{"compound": "ordered Ba0.25Sr0.5Ca0.25Se0.5S0.5", "space_group": "P2/m", "method": "PET-OMat-S (machine-learned potential)", "G_VRH [GPa]": 27.77, "Young's modulus (Voigt–Reuss–Hill average) [GPa]": 68.77, "frequency of the highest optical mode at Γ in the computed cell [cm-1]": 218.1, "formation energy referenced to the P2/m phases of BaSr2CaSe4 and BaSr2CaS4 [meV per atom]": 23.26, "ν_VRH": 0.238, "polycrystalline longitudinal sound velocity [km/s]": 4.517}
{"compound": "InZr4SiN2", "space_group": "P-6m2", "method": "PET-OMat-S (machine-learned potential)", "G_VRH [GPa]": 69.15, "Young's modulus (Voigt–Reuss–Hill average) [GPa]": 177.4, "elastic modulus C11 [GPa]": 210.8, "elastic modulus C12 [GPa]": 95.82, "elastic modulus C13 [GPa]": 95.65, "elastic modulus C33 [GPa]": 230.9}
{"compound": "Pt2YMg2", "space_group": "I4/mmm", "method": "PET-OMat-S (machine-learned potential)", "G_VRH [GPa]": 21.35, "Young's modulus (Voigt–Reuss–Hill average) [GPa]": 59.39, "elastic modulus C11 [GPa]": 106.8, "elastic modulus C12 [GPa]": 80.30, "elastic modulus C13 [GPa]": 71.16, "elastic modulus C33 [GPa]": 167.2}
{"compound": "RhCuO2", "space_group": "C2/m", "method": "PET-OMAD-S (machine-learned potential)", "G_VRH [GPa]": 36.06, "Young's modulus (Voigt–Reuss–Hill average) [GPa]": 101.3, "ν_VRH": 0.405, "polycrystalline longitudinal sound velocity [km/s]": 5.624, "polycrystalline transverse sound velocity [km/s]": 2.244, "Debye temperature ΘD from the average sound velocity [K]": 335.2}
{"compound": "Ag2Cu3Pt", "space_group": "P-3m1", "method": "EAM (force field)", "G_VRH [GPa]": 40.19, "Young's modulus (Voigt–Reuss–Hill average) [GPa]": 108.7, "elastic modulus C11 [GPa]": 199.0, "elastic modulus C12 [GPa]": 100.6, "elastic modulus C13 [GPa]": 75.42, "elastic modulus C33 [GPa]": 200.0}
{"compound": "IrMoGeSi", "space_group": "P4mm", "method": "PET-OMat-S (machine-learned potential)", "G_VRH [GPa]": 47.78, "Young's modulus (Voigt–Reuss–Hill average) [GPa]": 133.0, "elastic modulus C11 [GPa]": 260.6, "elastic modulus C12 [GPa]": 210.9, "elastic modulus C13 [GPa]": 144.5, "elastic modulus C33 [GPa]": 316.8}
{"compound": "ScBrI2", "space_group": "Cm", "method": "BEEF-vdW", "G_VRH [GPa]": 2.45, "Young's modulus (Voigt–Reuss–Hill average) [GPa]": 6.43, "ν_VRH": 0.312}
{"compound": "ordered Mg0.25Hg0.5Zn0.25S", "space_group": "I-42m", "method": "PET-OMAD-S (machine-learned potential)", "G_VRH [GPa]": 19.26, "Young's modulus (Voigt–Reuss–Hill average) [GPa]": 52.36, "elastic modulus C11 [GPa]": 78.30, "elastic modulus C12 [GPa]": 54.84, "elastic modulus C13 [GPa]": 54.49, "elastic modulus C33 [GPa]": 73.38}
{"compound": "MgScGaO4", "space_group": "Imma", "method": "DFT (PBEsol)", "G_VRH [GPa]": 87.58, "Young's modulus (Voigt–Reuss–Hill average) [GPa]": 224.8, "ν_VRH": 0.283, "polycrystalline longitudinal sound velocity [km/s]": 8.088, "polycrystalline transverse sound velocity [km/s]": 4.447}
{"compound": "Ba3P2O2S6", "space_group": "P-3m1", "method": "DFT (PBEsol)", "G_VRH [GPa]": 14.47, "Young's modulus (Voigt–Reuss–Hill average) [GPa]": 38.25, "elastic modulus C11 [GPa]": 42.91, "elastic modulus C12 [GPa]": 28.91, "elastic modulus C13 [GPa]": 22.63}
{"compound": "Al3Ga2InP6", "space_group": "P3m1", "method": "PET-OMAD-S (machine-learned potential)", "G_VRH [GPa]": 38.95, "Young's modulus (Voigt–Reuss–Hill average) [GPa]": 100.1, "elastic modulus C11 [GPa]": 132.6, "elastic modulus C12 [GPa]": 56.22, "elastic modulus C13 [GPa]": 40.69, "elastic modulus C33 [GPa]": 158.7}
{"compound": "Al3In4P4Sb3", "space_group": "R3m", "method": "DFT (PBEsol)", "G_VRH [GPa]": 28.65, "Young's modulus (Voigt–Reuss–Hill average) [GPa]": 74.03, "elastic modulus C11 [GPa]": 101.8, "elastic modulus C12 [GPa]": 40.64, "elastic modulus C13 [GPa]": 33.65, "elastic modulus C33 [GPa]": 114.2}
{"compound": "MnFeNb2", "space_group": "Fm-3m", "method": "HSEsol", "remark": "doubtful", "G_VRH [GPa]": 55.35, "Young's modulus (Voigt–Reuss–Hill average) [GPa]": 144.6, "elastic modulus C11 [GPa]": 199.6, "elastic modulus C12 [GPa]": 86.32, "elastic modulus C44 [GPa]": 54.51, "ν_VRH": 0.306}
{"compound": "Ti2HfGeC4", "space_group": "P3m1", "method": "SevenNet-0 (machine-learned potential)", "remark": "doubtful: it relaxed to a cell whose proportions differ from the given one's by over 8%", "G_VRH [GPa]": 30.80, "Young's modulus (Voigt–Reuss–Hill average) [GPa]": 85.23, "elastic modulus C11 [GPa]": 240.1, "elastic modulus C12 [GPa]": 179.3, "elastic modulus C13 [GPa]": 126.8, "elastic modulus C33 [GPa]": 98.37}
{"compound": "VAg3Se4", "space_group": "P-43m", "method": "PET-OMat-S (machine-learned potential)", "G_VRH [GPa]": 8.05, "Young's modulus (Voigt–Reuss–Hill average) [GPa]": 21.18, "elastic modulus C11 [GPa]": 34.05, "elastic modulus C12 [GPa]": 11.75, "elastic modulus C44 [GPa]": 6.46, "ν_VRH": 0.316}
{"compound": "Li2RbF3", "space_group": "I4/mmm", "method": "DFT (PBEsol)", "G_VRH [GPa]": 19.40, "Young's modulus (Voigt–Reuss–Hill average) [GPa]": 51.57, "ν_VRH": 0.329}
{"compound": "Au2Ru3OsSc6", "space_group": "I4mm", "method": "PET-OMAD-S (machine-learned potential)", "G_VRH [GPa]": 55.77, "Young's modulus (Voigt–Reuss–Hill average) [GPa]": 146.8, "frequency of the highest optical mode at Γ in the computed cell [cm-1]": 319.4, "formation energy referenced to the P4/mmm phases of Sc3Ru2Au and Sc3Os2Au [meV per atom]": 0.674, "ν_VRH": 0.316, "polycrystalline longitudinal sound velocity [km/s]": 4.665}
{"compound": "SnZnHfSc", "space_group": "P4mm", "method": "PET-OMat-S (machine-learned potential)", "G_VRH [GPa]": 28.56, "Young's modulus (Voigt–Reuss–Hill average) [GPa]": 76.71, "elastic modulus C11 [GPa]": 115.2, "elastic modulus C12 [GPa]": 63.03, "elastic modulus C13 [GPa]": 67.56, "elastic modulus C33 [GPa]": 106.6}
{"compound": "TiBaN2", "space_group": "P4/nmm", "method": "PET-OMat-S (machine-learned potential)", "G_VRH [GPa]": 37.29, "Young's modulus (Voigt–Reuss–Hill average) [GPa]": 98.99, "elastic modulus C11 [GPa]": 163.6, "elastic modulus C12 [GPa]": 137.8, "elastic modulus C13 [GPa]": 55.97, "elastic modulus C33 [GPa]": 103.9}
{"compound": "ordered Al0.5Ga0.5P0.5As0.25Sb0.25", "space_group": "Pmm2", "method": "PET-MAD-S 1.6+D3(BJ) (machine-learned potential)", "G_VRH [GPa]": 39.97, "Young's modulus (Voigt–Reuss–Hill average) [GPa]": 100.6, "frequency of the highest optical mode at Γ in the computed cell [cm-1]": 415.9, "formation energy referenced to the Pmm2 phases of Ga4P2AsSb and Al4P2AsSb [meV per atom]": 0.813, "ν_VRH": 0.259, "Vickers hardness (empirical model) [GPa]": 6.035}
{"compound": "SrPdCuGe2", "space_group": "I-4m2", "method": "PET-OMAD-S (machine-learned potential)", "G_VRH [GPa]": 36.41, "Young's modulus (Voigt–Reuss–Hill average) [GPa]": 94.86, "elastic modulus C11 [GPa]": 140.2, "elastic modulus C12 [GPa]": 32.08, "elastic modulus C13 [GPa]": 62.69, "elastic modulus C33 [GPa]": 127.2}
{"compound": "W4TaMo", "space_group": "Cmmm", "method": "EAM (force field)", "G_VRH [GPa]": 134.5, "Young's modulus (Voigt–Reuss–Hill average) [GPa]": 347.5, "ν_VRH": 0.292, "polycrystalline longitudinal sound velocity [km/s]": 5.136, "polycrystalline transverse sound velocity [km/s]": 2.783, "Debye temperature ΘD from the average sound velocity [K]": 365.9}
{"compound": "CuInGa4Se8", "space_group": "P-42m", "method": "PET-OMAD-S (machine-learned potential)", "G_VRH [GPa]": 22.64, "Young's modulus (Voigt–Reuss–Hill average) [GPa]": 57.17, "elastic modulus C11 [GPa]": 61.33, "elastic modulus C12 [GPa]": 38.81, "elastic modulus C13 [GPa]": 27.05, "elastic modulus C33 [GPa]": 55.38}
{"compound": "Ta5Pt2", "space_group": "I4/mmm", "method": "EAM (force field)", "remark": "doubtful: it relaxed to a cell whose proportions differ from the given one's by over 8%", "G_VRH [GPa]": 56.13, "Young's modulus (Voigt–Reuss–Hill average) [GPa]": 153.5, "elastic modulus C11 [GPa]": 238.0, "elastic modulus C12 [GPa]": 170.2, "elastic modulus C13 [GPa]": 170.8, "elastic modulus C33 [GPa]": 233.1}
{"compound": "CdHg3ZnSe5", "space_group": "R3m", "method": "Stillinger-Weber (force field)", "G_VRH [GPa]": 22.11, "Young's modulus (Voigt–Reuss–Hill average) [GPa]": 58.48, "elastic modulus C11 [GPa]": 91.16, "elastic modulus C12 [GPa]": 41.12, "elastic modulus C13 [GPa]": 35.92, "elastic modulus C33 [GPa]": 86.37}
{"compound": "AgCuSr2", "space_group": "P4/mmm", "method": "PET-OMAD-S (machine-learned potential)", "G_VRH [GPa]": 16.82, "Young's modulus (Voigt–Reuss–Hill average) [GPa]": 42.87, "elastic modulus C11 [GPa]": 53.52, "elastic modulus C12 [GPa]": 20.14, "elastic modulus C13 [GPa]": 21.04, "elastic modulus C33 [GPa]": 53.73}
{"compound": "TiZrSi", "space_group": "I4/mmm", "method": "PET-OMat-S (machine-learned potential)", "G_VRH [GPa]": 65.34, "Young's modulus (Voigt–Reuss–Hill average) [GPa]": 167.0, "elastic modulus C11 [GPa]": 174.0, "elastic modulus C12 [GPa]": 116.8, "elastic modulus C13 [GPa]": 74.36, "elastic modulus C33 [GPa]": 249.2}
{"compound": "Zn2Au4Y3La3", "space_group": "I4/mmm", "method": "MACE-MPA-0 (machine-learned potential)", "G_VRH [GPa]": 19.99, "Young's modulus (Voigt–Reuss–Hill average) [GPa]": 54.30, "frequency of the highest optical mode at Γ in the computed cell [cm-1]": 119.8, "formation energy referenced to the P4/mmm phases of Y3Au2Zn and La3Au2Zn [meV per atom]": 22.73, "ν_VRH": 0.358, "polycrystalline longitudinal sound velocity [km/s]": 3.208}
{"compound": "FrAsN2", "space_group": "Fd-3m", "method": "DFT (PBEsol)", "G_VRH [GPa]": 71.53, "Young's modulus (Voigt–Reuss–Hill average) [GPa]": 175.1, "elastic modulus C11 [GPa]": 158.8, "elastic modulus C12 [GPa]": 79.00, "elastic modulus C44 [GPa]": 105.7, "ν_VRH": 0.224}
{"compound": "K2Cs2OAt2", "space_group": "I4/mmm", "method": "PET-MAD-S 1.6+D3(BJ) (machine-learned potential)", "G_VRH [GPa]": 5.36, "Young's modulus (Voigt–Reuss–Hill average) [GPa]": 13.65, "elastic modulus C11 [GPa]": 16.21, "elastic modulus C12 [GPa]": 9.65, "elastic modulus C13 [GPa]": 4.26, "elastic modulus C33 [GPa]": 21.38}
{"compound": "Zn3Sc2Ge", "space_group": "R-3m", "method": "MACE-MPA-0 (machine-learned potential)", "G_VRH [GPa]": 50.84, "Young's modulus (Voigt–Reuss–Hill average) [GPa]": 128.2, "elastic modulus C11 [GPa]": 162.1, "elastic modulus C12 [GPa]": 58.38, "elastic modulus C13 [GPa]": 59.24, "elastic modulus C33 [GPa]": 131.5}
{"compound": "InCr2B2", "space_group": "Cmmm", "method": "SevenNet-l3i5 (machine-learned potential)", "G_VRH [GPa]": 53.29, "Young's modulus (Voigt–Reuss–Hill average) [GPa]": 144.7, "ν_VRH": 0.357, "polycrystalline longitudinal sound velocity [km/s]": 5.842, "polycrystalline transverse sound velocity [km/s]": 2.752, "Debye temperature ΘD from the average sound velocity [K]": 410.3}